Task: estimate the a dielectric-dependent hybrid + spin-orbit coupling result for the KxAg1−xTaO3 (x = 0.5)/SrSnO3 heterojunction grown on AgTaO3(001).
Answer: barrier height for holes going from K0.5Ag0.5TaO3 to SrSnO3 0.852 eV, computed band gap E_g of K0.5Ag0.5TaO3 3.585 eV and computed band gap E_g of SrSnO3 4.667 eV

Q: What does r2SCAN+rVV10 give for ZnTe(110) covered by Ta3B2(100) (remark: this method failed a lab check: work of separation)?
A: The work of interfacial separation is 2.14 J m-2.

Task: estimate the a dielectric-dependent hybrid + spin-orbit coupling result for KNbO3/AgTaO3 on AgTaO3(001) (remark: this method failed a lab check: barrier for electrons).
Answer: barrier height for electrons going from KNbO3 to AgTaO3 0.858 eV

When Ag on PbO is measured, the Schottky barrier for electrons is 0.95 eV (300 K).
Q: What does r2SCAN+rVV10 with HSE06 band edges give for Ag(001) on PbO(001) (litharge structure)?
A: The n-type barrier height is 0.68 eV.

Task: estimate the r2SCAN+rVV10 result for ZnSnP2(110) covered by Pt2Si(112).
Answer: shortest film–substrate distance 2.32 Å and interface dipole (ID) 0.74 eV

Q: What does r2SCAN with HSE06 band edges give for Y2C on Si(111) (remark: this method failed its lab check)?
A: The n-type barrier height is 0.32 eV and the p-type barrier height is 0.80 eV.

Task: estimate the r2SCAN with HSE06 band edges result for ZrRuSi on Si(111) (remark: this method failed its lab check).
Answer: n-type barrier height 0.24 eV and p-type barrier height 0.88 eV

Q: What does r2SCAN+rVV10 give for SrCuAs(10-10) covered by NbB(001) (remark: this method failed a lab check: work of separation)?
A: The work of interfacial separation is 2.12 J m-2.

Task: estimate the r2SCAN+rVV10 result for orthorhombic perovskite BaTiO3(100) covered by MnPt(001) (remark: this method failed a lab check: work of separation).
Answer: work of interfacial separation 2.47 J m-2

Q: What does r2SCAN meta-GGA give for Nb6C5 on ZnO(10-10)?
A: The interface energy per unit area is -0.27 J m-2.

Q: What does r2SCAN+rVV10 with HSE06 band edges give for a film of ZnGa2Se4(100) on ZnGeN2(010)?
A: The barrier height for holes going from ZnGa2Se4 to ZnGeN2 is -0.60 eV and the barrier height for electrons going from ZnGeN2 to ZnGa2Se4 is -1.44 eV.

Task: estimate the r2SCAN+rVV10 result for WS2(0001) covered by SrGa4(101) (remark: this method failed a lab check: work of separation).
Answer: work of interfacial separation 0.75 J m-2

Task: estimate the a dielectric-dependent hybrid + spin-orbit coupling result for the Ba0.5Pb0.5Zr0.25Ti0.75O3/NaTaO3 heterojunction grown on KTaO3(001).
Answer: barrier height for holes going from Ba0.5Pb0.5Zr0.25Ti0.75O3 to NaTaO3 0.764 eV, computed band gap E_g of Ba0.5Pb0.5Zr0.25Ti0.75O3 2.726 eV and computed band gap E_g of NaTaO3 4.064 eV

Task: estimate the r2SCAN meta-GGA result for Ta5Si3 on AlSb(001).
Answer: interface energy per unit area 1.39 J m-2

Task: estimate the r2SCAN+rVV10 with HSE06 band edges result for a film of RbCaF3(110) on Sb2S3(100).
Answer: barrier height for holes going from RbCaF3 to Sb2S3 -3.89 eV and barrier height for electrons going from Sb2S3 to RbCaF3 3.04 eV

Q: What does r2SCAN+rVV10 give for GaAs(110) covered by MgAl2O4(110)?
A: The work of interfacial separation is 1.12 J m-2, the shortest film–substrate distance is 1.94 Å and the interface dipole (ID) is -1.21 eV.